Computed values

Task: estimate the G₀W₀@r2SCAN (with r2SCAN's spin-orbit coupling added) result for Sr3Au2Al2O5 (space group I2_13).
Answer: theoretical least direct gap by G0W0 with spin-orbit coupling 2.95 eV and theoretical excess of the least direct gap over the band gap by G0W0 with spin-orbit coupling 0.08 eV

Q: What does G₀W₀@r2SCAN (with r2SCAN's spin-orbit coupling added) give for AcBiO4 (space group Cmc21)?
A: The theoretical least direct gap by G0W0 with spin-orbit coupling is 2.50 eV and the theoretical excess of the least direct gap over the band gap by G0W0 with spin-orbit coupling is 0.08 eV.

Task: estimate the G₀W₀@r2SCAN (with r2SCAN's spin-orbit coupling added) result for NH4GaSiO4 (space group Pna21).
Answer: theoretical least direct gap by G0W0 with spin-orbit coupling 7.51 eV and theoretical excess of the least direct gap over the band gap by G0W0 with spin-orbit coupling 0.02 eV

Task: estimate the G₀W₀@r2SCAN (with r2SCAN's spin-orbit coupling added) result for HgGa4As4Te (space group P1).
Answer: theoretical least direct gap by G0W0 with spin-orbit coupling 0.74 eV and theoretical excess of the least direct gap over the band gap by G0W0 with spin-orbit coupling 0.00 eV

Task: estimate the G₀W₀@r2SCAN (with r2SCAN's spin-orbit coupling added) result for Ca2TeSe (space group R-3m).
Answer: theoretical least direct gap by G0W0 with spin-orbit coupling 4.06 eV and theoretical excess of the least direct gap over the band gap by G0W0 with spin-orbit coupling 1.06 eV

Q: What does G₀W₀@r2SCAN (with r2SCAN's spin-orbit coupling added) give for rutile HfO2?
A: The theoretical least direct gap by G0W0 with spin-orbit coupling is 6.23 eV and the theoretical excess of the least direct gap over the band gap by G0W0 with spin-orbit coupling is 0.00 eV.

Task: estimate the G₀W₀@r2SCAN (with r2SCAN's spin-orbit coupling added) result for PbSn3O8 (space group C222).
Answer: theoretical least direct gap by G0W0 with spin-orbit coupling 2.84 eV and theoretical excess of the least direct gap over the band gap by G0W0 with spin-orbit coupling 0.04 eV

Q: What does G₀W₀@r2SCAN (with r2SCAN's spin-orbit coupling added) give for NaSrVSiO6 (space group F-43m)?
A: The theoretical least direct gap by G0W0 with spin-orbit coupling is 2.13 eV and the theoretical excess of the least direct gap over the band gap by G0W0 with spin-orbit coupling is 0.00 eV.

Task: estimate the G₀W₀@r2SCAN (with r2SCAN's spin-orbit coupling added) result for RbK3Hg4Sb4Te10Se2 (space group P1).
Answer: theoretical least direct gap by G0W0 with spin-orbit coupling 1.90 eV and theoretical excess of the least direct gap over the band gap by G0W0 with spin-orbit coupling 0.05 eV

Q: What does G₀W₀@r2SCAN (with r2SCAN's spin-orbit coupling added) give for Sn3GeSe8 (space group P-3m1)?
A: The theoretical least direct gap by G0W0 with spin-orbit coupling is 1.07 eV and the theoretical excess of the least direct gap over the band gap by G0W0 with spin-orbit coupling is 0.07 eV.

Task: estimate the G₀W₀@r2SCAN (with r2SCAN's spin-orbit coupling added) result for LiBiS2 (space group R-3m).
Answer: theoretical least direct gap by G0W0 with spin-orbit coupling 1.47 eV and theoretical excess of the least direct gap over the band gap by G0W0 with spin-orbit coupling 0.00 eV

Task: estimate the G₀W₀@r2SCAN (with r2SCAN's spin-orbit coupling added) result for BiAsO3 (space group P2_13).
Answer: theoretical least direct gap by G0W0 with spin-orbit coupling 4.46 eV and theoretical excess of the least direct gap over the band gap by G0W0 with spin-orbit coupling 0.00 eV

Q: What does G₀W₀@r2SCAN (with r2SCAN's spin-orbit coupling added) give for Li2W4O8I3Br7 (space group P-1)?
A: The theoretical least direct gap by G0W0 with spin-orbit coupling is 1.57 eV and the theoretical excess of the least direct gap over the band gap by G0W0 with spin-orbit coupling is 0.01 eV.

Task: estimate the G₀W₀@r2SCAN (with r2SCAN's spin-orbit coupling added) result for cubic pyrochlore Bi2Ti2O7.
Answer: theoretical least direct gap by G0W0 with spin-orbit coupling 3.60 eV and theoretical excess of the least direct gap over the band gap by G0W0 with spin-orbit coupling 0.00 eV

Q: What does G₀W₀@r2SCAN (with r2SCAN's spin-orbit coupling added) give for TlLa2NbMo2O12 (space group P4/nbm)?
A: The theoretical least direct gap by G0W0 with spin-orbit coupling is 5.06 eV and the theoretical excess of the least direct gap over the band gap by G0W0 with spin-orbit coupling is 0.49 eV.

Task: estimate the G₀W₀@r2SCAN result for BP7O10N6 (space group P1).
Answer: theoretical least direct gap by G0W0 with spin-orbit coupling 8.94 eV and theoretical excess of the least direct gap over the band gap by G0W0 with spin-orbit coupling 0.28 eV

Task: estimate the G₀W₀@r2SCAN result for Si4BC4P (space group R3m).
Answer: theoretical least direct gap by G0W0 with spin-orbit coupling 3.13 eV and theoretical excess of the least direct gap over the band gap by G0W0 with spin-orbit coupling 1.98 eV

Q: What does G₀W₀@r2SCAN (with r2SCAN's spin-orbit coupling added) give for HgGe3Si4As2 (space group P-3m1)?
A: The theoretical least direct gap by G0W0 with spin-orbit coupling is 1.20 eV and the theoretical excess of the least direct gap over the band gap by G0W0 with spin-orbit coupling is 0.27 eV.

Q: What does G₀W₀@r2SCAN (with r2SCAN's spin-orbit coupling added) give for ZnBPO (space group R3m)?
A: The theoretical least direct gap by G0W0 with spin-orbit coupling is 1.38 eV and the theoretical excess of the least direct gap over the band gap by G0W0 with spin-orbit coupling is 0.00 eV.

Q: What does G₀W₀@r2SCAN (with r2SCAN's spin-orbit coupling added) give for Sr3PbSeS3 (space group Pm-3m)?
A: The theoretical least direct gap by G0W0 with spin-orbit coupling is 1.36 eV and the theoretical excess of the least direct gap over the band gap by G0W0 with spin-orbit coupling is 0.00 eV.

Task: estimate the G₀W₀@r2SCAN (with r2SCAN's spin-orbit coupling added) result for MoO2F2 (space group Cmcm).
Answer: theoretical least direct gap by G0W0 with spin-orbit coupling 6.69 eV and theoretical excess of the least direct gap over the band gap by G0W0 with spin-orbit coupling 1.17 eV

Q: What does G₀W₀@r2SCAN (with r2SCAN's spin-orbit coupling added) give for ilmenite-type ZnSiO3 (space group R-3)?
A: The theoretical least direct gap by G0W0 with spin-orbit coupling is 7.09 eV and the theoretical excess of the least direct gap over the band gap by G0W0 with spin-orbit coupling is 0.21 eV.

Q: What does G₀W₀@r2SCAN (with r2SCAN's spin-orbit coupling added) give for Ca4Ta2O9 (space group P-3c1)?
A: The theoretical least direct gap by G0W0 with spin-orbit coupling is 6.99 eV and the theoretical excess of the least direct gap over the band gap by G0W0 with spin-orbit coupling is 0.00 eV.

Task: estimate the G₀W₀@r2SCAN (with r2SCAN's spin-orbit coupling added) result for CuAu-ordered Ga2SbAs (space group P-4m2).
Answer: theoretical least direct gap by G0W0 with spin-orbit coupling 0.51 eV and theoretical excess of the least direct gap over the band gap by G0W0 with spin-orbit coupling 0.00 eV